* CoNiB2 in Amm2: WC (remark: doubtful: it includes the strain energy of another functional's geometry) mixing energy relative to CoB and NiB in the Cmcm structure 4.427 meV atom⁻¹